Calculated properties

Calculations on O-site C (C_{O}) (site 3 of 3) in thortveitite-type In2Si2O7 (1 in every 28 substituted) with HLE16 yield a total spin magnetic moment of the cell of 2 μ_B and a maximum local spin moment of 0.963 μ_B.